r2SCAN+rVV10 run on amorphous Sb21Se65Te14 (remark: a learned potential made the glass) finished: density = 5.083 g/cm³, Young's modulus = 17.495 GPa, mean bond length = 2.596 Å, formation energy = -0.044 eV/atom
r2SCAN+rVV10 run on In2O3–SiO2–SnO2 glass (34.2 mol% In2O3, 34.9 mol% SiO2, 30.9 mol% SnO2) (remark: a learned potential made the glass) finished: density = 5.63 g/cm³
r2SCAN+rVV10 run on non-crystalline Si0.94Zr0.06O0.096N1.27 (remark: a learned potential made the glass) finished: harmonic heat capacity (500 K) = 0.891 J/(g K), harmonic heat capacity (600 K) = 0.956 J/(g K)
r2SCAN+rVV10 run on amorphous Te-Ge-As-Sn (26 at.% Ge, 19 at.% As and 5 at.% Sn, balance Te) (remark: a learned potential made the glass; this method failed its lab check; its conductivities tend to be low) finished: Allen-Feldman thermal conductivity at 300 K = 0.137 W/(m K), thermal diffusivity at 300 K = 0.109 mm²/s
r2SCAN+rVV10 run on amorphous Si-Y-B-O (cation ratio Si:Y:B = 77:18:5) (remark: a learned potential made the glass; this method failed its lab check; its conductivities tend to be low) finished: Allen-Feldman thermal conductivity (600 K) = 0.905 W/(m K)
r2SCAN+rVV10 run on amorphous Ti-Bi-O (cation ratio Ti:Bi = 82:18) (remark: a learned potential made the glass; this method failed its lab check; its conductivities tend to be low) finished: Allen-Feldman thermal conductivity at 300 K = 1.00 W/(m K), thermal diffusivity at 300 K = 0.399 mm²/s
HSE run on amorphous ZrSiO4, interstitial O (O_i) (remark: this method failed its lab check; a learned potential made the glass) finished: standard deviation over sites of the transition level above valence band (+1/0) = 0.20 eV, standard deviation over sites of the transition level above valence band (0/-1) = 0.21 eV, standard deviation over sites of the transition level above valence band (-1/-2) = 0.49 eV, standard deviation over sites of the transition level above valence band (0/-2) = 0.26 eV
r2SCAN+rVV10 run on amorphous B0.342C0.658:H (27 at.% H, density 2.213 g/cm³) (remark: a learned potential made the glass; the glass is under strong stress; this method failed its lab check; its conductivities tend to be low) finished: Allen-Feldman thermal conductivity at 300 K = 1.42 W/(m K), thermal diffusivity at 300 K = 0.654 mm²/s
a learned potential run on amorphous strontium aluminum scandium silicon oxide (Sr0.39Al0.33Sc0.19Si0.09O1.35) finished: density = 3.647 g/cm³, number density = 68.149 atoms/nm³, mean coordination of the cations = 5.366
r2SCAN+rVV10 run on amorphous Se-Ge-As-Te (23 at.% Ge, 18 at.% As and 18 at.% Te, balance Se) (remark: a learned potential made the glass) finished: harmonic heat capacity (100 K) = 0.205 J/(g K), harmonic heat capacity (150 K) = 0.243 J/(g K), harmonic heat capacity (200 K) = 0.262 J/(g K), harmonic heat capacity (250 K) = 0.272 J/(g K), harmonic heat capacity (300 K) = 0.277 J/(g K), harmonic heat capacity (400 K) = 0.283 J/(g K)
r2SCAN+rVV10 run on amorphous Si27.5Ca16.1O27.1N29.3 (remark: a learned potential made the glass; this method failed its lab check; its conductivities tend to be low) finished: Allen-Feldman thermal conductivity (600 K) = 1.11 W/(m K)
r2SCAN with HSE06's shift run on amorphous Y65Sr30Al5 oxide (remark: a learned potential made the glass) finished: calculated Tauc gap = 4.957 eV, refractive index at 633 nm = 1.921
r2SCAN+rVV10 run on amorphous silicon aluminum phosphorus oxide (Si0.68Al0.18P0.14O1.98) (remark: a learned potential made the glass) finished: electronic dielectric constant = 2.20, static dielectric constant = 4.16
r2SCAN with HSE06's shift run on amorphous Ta44Al36Hf20 oxide (remark: a learned potential made the glass) finished: calculated Tauc gap = 4.842 eV, refractive index at 633 nm = 1.959
r2SCAN+rVV10 run on amorphous Se-Sb-Ge-In (29 at.% Sb, 21 at.% Ge and 10 at.% In, balance Se) (remark: a learned potential made the glass; this method failed its lab check; its conductivities tend to be low) finished: Allen-Feldman thermal conductivity (100 K) = 0.161 W/(m K), Allen-Feldman thermal conductivity (150 K) = 0.170 W/(m K), Allen-Feldman thermal conductivity (200 K) = 0.174 W/(m K), Allen-Feldman thermal conductivity (250 K) = 0.176 W/(m K), Allen-Feldman thermal conductivity (400 K) = 0.177 W/(m K), Allen-Feldman thermal conductivity (500 K) = 0.178 W/(m K)
r2SCAN+rVV10 run on amorphous La50Pb50 oxide (remark: a learned potential made the glass; the cells have voids) finished: harmonic heat capacity (500 K) = 0.276 J/(g K), harmonic heat capacity (600 K) = 0.281 J/(g K)